With GGA-PBEsol, we obtain for orthorhombic LaTiSi2 (Pmc2_1) a density of states N(E) averaged over approximately EF ± 0.4 eV of 0.753 states/eV per atom.

With GGA-PBEsol, we obtain for rhombohedral Ta3Nb2C5 (R-3m) a density of states N(E) averaged over approximately EF ± 0.4 eV of 0.330 states/eV per atom.

Calculations on Co_B in tetragonal ScBSe3 (I-4m2) (under -1.5% of biaxial strain in the (001) plane (on the ordered crystal's own axes), 1 in 5) with GGA-PBE (remark: doubtful: the average over energy may be far from the value at the Fermi level itself, and can even change the other way) yield a density of states N(E) averaged over approximately EF ± 0.4 eV of 0.316 states/eV per atom.

Calculations on Si3C2Ge (P3m1) with GFN1-xTB (tight binding) yield a density of states N(E) averaged over approximately EF ± 0.4 eV of 0.125 states/eV per atom.

Calculations on hexagonal CaMg14Nb (P-6m2) with r²SCAN yield a density of states N(E) averaged over approximately EF ± 0.4 eV of 0.538 states/eV per atom.

With LDA, we obtain for monoclinic CoNiAl2 (P2/m) a density of states N(E) averaged over approximately EF ± 0.4 eV of 0.814 states/eV per atom, a degree of spin polarisation around EF of -17.98 % and a largest on-site spin moment of 0.378 μ_B.

With r²SCAN, we obtain for Al_Si (next to 2 C) in orthorhombic Si4C3Ge (Pmm2) (1 in 16) a density of states N(E) averaged over approximately EF ± 0.4 eV of 0.069 states/eV per atom.

With r²SCAN, we obtain for PdNiGeSi (Pmn21) a density of states N(E) averaged over approximately EF ± 0.4 eV of 0.290 states/eV per atom.

With GGA-PBEsol, we obtain for S_N in rock-salt ZrN (Fm-3m) (1 in 16) a density of states N(E) averaged over approximately EF ± 0.4 eV of 0.318 states/eV per atom.

With GGA-PBE, we obtain for cubic Hf4CN3 (Pm-3m) a density of states N(E) averaged over approximately EF ± 0.4 eV of 0.275 states/eV per atom.

With LDA, we obtain for Sb substituting for Se (next to 3 Mo) in NbMoS2Se2 (P3m1) (1 in 8) (remark: doubtful) a density of states N(E) averaged over approximately EF ± 0.4 eV of 0.509 states/eV per atom.

With GGA-PBE, we obtain for trigonal Ta2NbC3 (P-3m1) a density of states N(E) averaged over approximately EF ± 0.4 eV of 0.327 states/eV per atom.

Calculations on a neutral Co vacancy in FeCoPtNi (P4/mmm) (32-atom cell) with GGA-PBE yield a density of states N(E) averaged over approximately EF ± 0.4 eV of 0.872 states/eV per atom, a degree of spin polarisation around EF of -46.12 %, a M_tot per cell of 42.37 μ_B and a largest on-site spin moment of 2.964 μ_B.

With GGA-PBEsol, we obtain for orthorhombic CoNiSi (Pnma) (remark: doubtful) a density of states N(E) averaged over approximately EF ± 0.4 eV of 0.720 states/eV per atom.

Calculations on Ta substituting for W in WMoN2 (Pmc21) (12.5% Ta) with GGA-PBEsol yield a density of states N(E) averaged over approximately EF ± 0.4 eV of 0.409 states/eV per atom.

With GGA-PBEsol, we obtain for As_Sn in orthorhombic SnC (Pnnm) (12.5% As) a density of states N(E) averaged over approximately EF ± 0.4 eV of 0.218 states/eV per atom.